1. low-density non-crystalline InGaZnO4 (mass density 5.24 g/cm³), O atom (neighbours Ga at 1.91 Å (which has 4 O), In at 2.18 Å (5 O), In at 2.22 Å (6 O), In at 2.23 Å (6 O)), quenched structure 8, no defects: LAK ΔSCF on r²SCAN geometries (remark: not checked against measurements; a learned potential made the glass) ΔBE(O 1s) relative to the O mean in the defect-free film 0.48 eV
2. EtOH adsorbed on α-cristobalite SiO2(101) with 4.9 Si-CH3 per nm², molecular adsorption, coverage 0.61 nm⁻²: RPBE-D3//r²SCAN+rVV10 (remark: not checked against measurements) energy of adsorption, negative when adsorption is favorable -0.41 eV